Crystal, Space group, System, Functional, Remark, Result
MoB-type tungsten monoboride, -, -, RPBE, not checked against measurements, ρλ along the a axis at constant λ 9.42 ×10⁻¹⁶ Ω m²; ρλ along the c axis at constant λ 14.4 ×10⁻¹⁶ Ω m²; direction-averaged ρ₀λ product (constant mean free path approximation) 10.6 ×10⁻¹⁶ Ω m²
CoReB, "Pnma, orthorhombic", -, DFT (r2SCAN), not checked against measurements; the lattice has imaginary phonons at 295 K in one or more functionals, "ρλ along the a axis at constant λ 23.5 ×10⁻¹⁶ Ω m²; (ρ₀λ)_b, constant mean free path 8.40 ×10⁻¹⁶ Ω m²; ρλ along the c axis at constant λ 16.6 ×10⁻¹⁶ Ω m²; direction-averaged ρ₀λ product (constant mean free path approximation) 13.5 ×10⁻¹⁶ Ω m²"
Cu₉Mg₂Y, "P6₃/mmc, hexagonal", r2SCAN structure, r2SCAN+SOC, -, ρλ along the a axis at constant λ 20.0 ×10⁻¹⁶ Ω m²; ρλ along the c axis at constant λ 7.89 ×10⁻¹⁶ Ω m²; resistivity-mean free path product ρλ in the constant-λ approximation (from the orientationally averaged conductivity) 13.2 ×10⁻¹⁶ Ω m²